We ran HSE06+D3 on a sheet of TeSe2 in C2/m (1 layer) and found that its average electron effective mass is 0.28 m₀.
We ran r2SCAN+D4 on tetragonal ordered LiBr0.5I0.5 in I-42d and found that its average electron effective mass is 0.38 m₀.
We ran r2SCAN on triclinic B2TeSeS2 in P-1 (remark: doubtful) and found that its average electron effective mass is 1.68 m₀.
We ran PBEsol on monoclinic gallium aluminum arsenide (Ga2AlAs3) in Cc and found that its average electron effective mass is 0.06 m₀.
We ran r2SCAN+rVV10 on rhombohedral CsBiSTe in R3m and found that its average electron effective mass is 0.19 m₀.
We ran LDA on rhombohedral Ca3SiN3 in R-3 and found that its average electron effective mass is 1.44 m₀.
When monoclinic Ba4LiCu2AgAs4 in Cm is calculated with TASK, the average electron effective mass is 0.25 m₀.
We ran vdW-DF2 on a sheet of KSnFBr2 in P21/m (2 layers) and found that its average electron effective mass is 0.48 m₀.
When W2Mo3S10 in Cm is calculated with r2SCAN+D3(BJ) (remark: doubtful), the average electron effective mass is 0.65 m₀.
We ran r2SCAN on monoclinic GaAl4As4Sb in Cm and found that its average electron effective mass is 0.11 m₀.
We ran r2SCAN+rVV10 on Na3CrSiCO7 in P21/m and found that its average electron effective mass is 2.82 m₀.
When triclinic indium aluminum gallium selenide (In2AlGaSe4) in P1 is calculated with HSE06, the average electron effective mass is 0.18 m₀.
We ran GLLB-SC on monoclinic Mg6STe4Se in C2 (remark: doubtful) and found that its average electron effective mass is 0.29 m₀.
When monoclinic strontium calcium oxide (SrCa5O6) in C2/m is calculated with r2SCAN (remark: doubtful), the average electron effective mass is 0.56 m₀.
We ran rev-vdW-DF2 on monoclinic ZrTeSe4 in P2/m (remark: doubtful) and found that its average electron effective mass is 0.19 m₀.
When NbPo2H in R3m is calculated with MS-B86bl, the average electron effective mass is 0.39 m₀.
When orthorhombic Cu2SiSeTe2 in Cmc21 is calculated with LDA (remark: doubtful), the average electron effective mass is 0.08 m₀.
We ran HSE06 on KBaSb in P63/mmc and found that its average electron effective mass is 0.30 m₀.
We ran r2SCAN on monoclinic Ag2GeS3 in P21/c and found that its average electron effective mass is 0.21 m₀.
We ran r2SCAN+D3(BJ) on triclinic Y2CBrCl in P1 (remark: doubtful) and found that its average electron effective mass is 0.56 m₀.
When tetragonal Sr2TeH2 in I4/mmm is calculated with PBEsol+D3, the average electron effective mass is 0.38 m₀.
When NaLiMn3Te4 in Cm is calculated with SCAN (remark: doubtful), the average electron effective mass is 2.70 m₀.
We ran TM on tetragonal In4Al4PNAs6 in I-42m and found that its average electron effective mass is 0.07 m₀.
When rhombohedral ThOI2 in R3m is calculated with LDA, the average electron effective mass is 0.63 m₀.
When monoclinic Pd2SiGeSe6 in Cm is calculated with mTASK, the average electron effective mass is 0.49 m₀.
When monoclinic La4H8BrCl3 in Pm is calculated with BEEF-vdW (remark: doubtful), the average electron effective mass is 4.72 m₀.
When Fe4Sb4SeS3 in P1 is calculated with PBEsol, the average electron effective mass is 0.91 m₀.
When cubic rubidium potassium phosphide (RbK2P) in Fm-3m is calculated with r2SCAN+SOC, the average electron effective mass is 0.19 m₀.
When tetragonal lithium lanthanum oxide (LiLaO2) in P4/nmm is calculated with HSE06, the average electron effective mass is 0.58 m₀.
When Sr4BiBr5 in C2/m is calculated with MGGAC, the average electron effective mass is 0.49 m₀.
We ran r2SCAN+D3(BJ) on BaSe2O5 in C2/c and found that its average electron effective mass is 1.09 m₀.
We ran rVV10 on half-Heusler TiNiGe in F-43m and found that its average electron effective mass is 0.92 m₀.